Calculated properties

rhombohedral Ni3C
functional: DFT-r2SCAN
remark: without LO-TO splitting
highest optical phonon frequency at Γ: 686 cm-1

tetragonal In4NPAs2 in P-42m
functional: DFT-r2SCAN
remark: without LO-TO splitting
highest optical phonon frequency at Γ: 421 cm-1

CdLa3O in Pm-3m, +2% uniaxial strain along [110]
functional: HSE12s
remark: without LO-TO splitting
highest optical phonon frequency at Γ: 338 cm-1

CsYS2 in R-3m
functional: DFT-PBEsol
remark: without LO-TO splitting
highest optical phonon frequency at Γ: 268 cm-1

cubic Ar in Pm-3n
functional: DFT (LDA)
remark: without LO-TO splitting
highest optical phonon frequency at Γ: 162 cm-1

Au2TeS in Cmc21
functional: DFT-PBEsol
remark: without LO-TO splitting
highest optical phonon frequency at Γ: 272 cm-1

NiPbO3 in R3c
functional: DFT-r2SCAN
remark: doubtful: the cells may be in different spin or electronic states, so their differences needn't come from the stated change; without LO-TO splitting
highest optical phonon frequency at Γ: 516 cm-1

monoclinic Pb4SSe2Te in P2/m, under biaxial strain of +1.6% in the (001) plane, other dimensions fixed
functional: GFN1-xTB (tight binding)
remark: without LO-TO splitting
highest optical phonon frequency at Γ: 213 cm-1

NaPd2 in Fd-3m
functional: PET-MAD-S 1.6 (machine-learned potential)
remark: without LO-TO splitting
highest optical phonon frequency at Γ: 289 cm-1

tetragonal Ga3CuAs2Se2 in P-4m2
functional: DFT-PBEsol
remark: without LO-TO splitting
highest optical phonon frequency at Γ: 271 cm-1

Ca2ThS4 in Cmmm, -1.5% uniaxial strain along [001]
functional: DFT-r2SCAN
remark: without LO-TO splitting
highest optical phonon frequency at Γ: 288 cm-1

WMn2Ga in Fm-3m
functional: MACE-MPA-0 (machine-learned potential)
remark: without LO-TO splitting
highest optical phonon frequency at Γ: 274 cm-1

monoclinic VAg2PO6 in C2/m, -2% (010) biaxial strain
functional: DFT-r2SCAN
remark: without LO-TO splitting
highest optical phonon frequency at Γ: 1079 cm-1

trigonal MgCa2O3 in P-3m1
functional: DFT (LDA)
remark: without LO-TO splitting
highest optical phonon frequency at Γ: 574 cm-1

monoclinic HfAg2Sr2Se5 in C2/m
functional: DFT-r2SCAN
remark: without LO-TO splitting
highest optical phonon frequency at Γ: 207 cm-1

cubic Tl2MgSr in Fm-3m
functional: DFT-PBEsol
remark: without LO-TO splitting
highest optical phonon frequency at Γ: 138 cm-1